DFT results

According to r²SCAN, Ba2CdO3 [I4/mmm] (on the lattice of Sr2CdO3) has a bulk modulus of 148 GPa.
According to MACE-MPA-0 (machine-learned potential), WRu3NiSi5 [P4mm] has a bulk modulus of 262 GPa.
At the SevenNet-l3i5 (machine-learned potential) level, CrN4Nb3 [R-3m] shows a bulk modulus of 282 GPa.
According to PET-OMat-S (machine-learned potential), AlPt [P63/mmc] has a bulk modulus of 147 GPa.
According to SG4, Ir7Sn [Fm-3m] has a bulk modulus of 346 GPa.
At the MACE-MPA-0 (machine-learned potential) level, CaCl6Sn [P312] shows a bulk modulus of 18 GPa.
At the MACE-MPA-0 (machine-learned potential) level, Ba3CaO10Ti4 [I4/mmm] (at the lattice parameters of Ba3EuTi4O10) shows a bulk modulus of 111 GPa.
According to HSEsol, BaO3Ru [P21/m] has a bulk modulus of 143 GPa.
At the GGA-PBEsol level, La6LuSe8 [Fm-3m] shows a bulk modulus of 66 GPa.
According to MACE-MPA-0 (machine-learned potential), Cu7Pd3 [C2/m] has a bulk modulus of 142 GPa.
At the MACE-MPA-0 (machine-learned potential) level, S3SbSc4 [I4/mmm] shows a bulk modulus of 80 GPa.
Measurements on NV (B1, Fm-3m) find a bulk modulus of 268 GPa (film on MgO substrate). According to GGA-PBEsol, NV [I41md] has a bulk modulus of 364 GPa.